Calculated properties

PBE+U run on copper indium scandium oxide Cu2InScO4 (space group #149) finished: m_h* (harmonic average over directions) = 2.450 m_0
DFT-PBE run on strontium hafnium tin oxide Sr2HfSnO6 (space group #12) (remark: doubtful) finished: m_h* (harmonic average over directions) = 2.101 m_0